[r²SCAN ΔSCF on r²SCAN+rVV10 geometries] a-HfO₂ with OH coverage of 6.7 nm⁻², Hf atom (bonded to 4 N, and to O of the surface) of intact adsorbed Hf(NMe2)4, coverage 0.84 per nm² (remark: its lab check passed, but had no case like this; one small patch, and a learned potential made the glass; at best metastable, as a reacted form is lower; a bond of the surface opens; less sure for a transition metal in a compound): EB(Hf 4f7/2) − EB(substrate Hf 4f7/2) = -0.44 eV, initial-state component of the Hf 4f7/2 binding energy shift with respect to the substrate line = -0.53 eV, Hf 4f7/2 core-level shift from the substrate line (final-state part only) = 0.09 eV